DFT results

compound & symmetry & system & functional & remark & calculated band gap [eV] & measured \\
\hline
beta-tin Si & I4$_1$/amd & (001) slab, 12.4 Å film & DFT (r2SCAN) & - & 0.00 & bulk Si (Fd-3m): band gap = 1.1 eV (bulk) \\
Mo & - & (111) surface slab, about 8 Å thick, with W for the outermost Mo & DFT (PBE) & - & 0.00 & - \\
Cu3Au-type Ni$_3$Pt & - & (111) slab, 8.4 Å film & DFT (LDA) & - & 0.00 & - \\
tetragonal Ti$_3$ZrO$_8$ & I$\bar{4}$2m & - & hybrid DFT (HSE06) & - & 3.97 & - \\
tetragonal TiS$_2$ & I$\bar{4}$2d & - & DFT (r2SCAN) & doubtful: the cells may differ in a second way, such as a distortion that only some of them made, so their differences needn't come from the stated change & 1.59 & TiS2 (C6 (CdI2 type), P-3m1): optical gap = 0.7 eV (298 K, near-stoichiometric, slightly Ti-rich) \\
cubic AlAgLi$_2$ & F$\bar{4}$3m & (110) slab, 4.4 Å film & DFT (PBEsol) & - & 0.00 & - \\
monoclinic Sb$_4$S$_3$Te$_3$ & Cm & free-standing 2D crystal, 1 layer & PBE+D3(BJ) & - & 0.58 & - \\
monoclinic GaRu$_2$P & P2$_1$ & (100) slab, 4.7 Å film & DFT (PBEsol) & doubtful: the gap is so narrow that the bands may be crossed or inverted & 0.03 & - \\
AlGaAs2 & Cm & (010) surface, 11.9 Å film & HSE06@PBE & - & 1.97 & - \\
Rb2S3 & Cmc21 & (100) surface, 3.7 Å film & DFT (PBE) & - & 1.53 & - \\
SrS & - & (110) surface slab, about 8 Å thick, with Ba for the outermost Sr & optB88-vdW & - & 1.91 & - \\
orthorhombic W$_2$TaCN$_2$ & Amm2 & (010) slab, 13.2 Å film & r2SCAN+rVV10 & - & 0.00 & - \\
monoclinic GaIn$_3$TeSe$_3$ & Cm & - & HSE06@PBE & - & 0.88 & - \\
trigonal Ga$_2$ScLuO$_6$ & P$\bar{3}$m1 & - & DFT (LDA) & - & 2.51 & - \\
monoclinic Mn$_2$SiGe & P2$_1$ & (100) slab, 13.7 Å film & DFT (PBEsol) & - & 0.00 & - \\
monoclinic GaInSe$_2$ & C2/m & free-standing 2D crystal, 1 layer & HSE06@PBE & - & 2.00 & - \\